compound; symmetry; case; theory; result
ordered Ga0.5Al0.5P0.5Sb0.5; P3m1, #156; ε_biax = +2% in the (0001) plane; DFT (PBEsol); "unit-cell parameter a 4.164 Å; lattice constant c 6.707 Å; D_calc 4.114 g/cm³; avg. NN distance r_NN 2.464 Å; distance from phosphorus to the closest atom in its first coordination shell 2.376 Å; distance from phosphorus to the furthest atom in its first coordination sphere 2.498 Å"
InBN2; R3, #146; -; r2SCAN+D3(BJ); "unit-cell parameter a 5.111 Å; lattice constant c 19.47 Å; D_calc 5.214 g/cm³; avg. NN distance r_NN 1.629 Å; distance from nitrogen to the closest atom in its first coordination shell 1.413 Å; distance from nitrogen to the furthest atom in its first coordination sphere 1.547 Å"